Task: estimate the a collision-limit estimate on CCSD(T)//PBE0-D3(BJ) result for the gas-phase reaction VOF3 → VOF2 + F (remark: not checked against measurements).
Answer: upper-limit estimate of log10(k∞ / s⁻¹) at T = 200 °C -34.8, upper-limit estimate of log10(k∞ / s⁻¹) at T = 300 °C -25.6 and upper-limit estimate of log10(k∞ / s⁻¹) at T = 400 °C -19.2

Q: What does a collision-limit estimate on ωB97M(2)//PBE0-D3(BJ) give for the gas-phase reaction BH2I → BH2 + I (remark: not checked against measurements)?
A: The upper-limit estimate of log10(k∞ / s⁻¹) at T = 200 °C is -23.6, the upper-limit estimate of log10(k∞ / s⁻¹) at T = 300 °C is -16.6 and the upper-limit estimate of log10(k∞ / s⁻¹) at T = 400 °C is -11.7.